First-principles data

ordered Rb0.5K0.5Sr3 (P-6m2) by PET-OMat-S (machine-learned potential) -> C44 3.91 GPa, highest zone-center phonon frequency of the computed cell 96.37 cm^-1, isotropic Poisson ratio (VRH) 0.272, longitudinal acoustic velocity (polycrystalline average) 2.462 km s⁻¹, aggregate shear-wave velocity VS 1.379 km s⁻¹, θD from the mean sound velocity 117.0 K
TiRuRhAl (P4mm) by DFT (PBEsol) (remark: doubtful: differences from other cells or methods may come from unequal k-meshes, smearings or other settings) -> C44 104.0 GPa
Ga3Al5As4Sb4 (P3m1) by PET-OMat-S (machine-learned potential) -> C44 26.11 GPa
Sn4Ge9Si3 (P3m1) by MACE-MPA-0 (machine-learned potential) -> C44 25.42 GPa, isotropic Poisson ratio (VRH) 0.302, Vickers hardness (empirical model) 4.393 GPa